Calculated properties

formula  symmetry  theory  B0 [GPa]
Be3Zn3S4Te2  P3m1  PET-OMat-S (machine-learned potential)  65
Th4Si3GeSe4  C2/m, No. 12  DFT-PBEsol  101
half-Heusler SnCoV  -  DFT-PBEsol  166
Sc8Si3C3  C2  PET-OMat-S (machine-learned potential)  76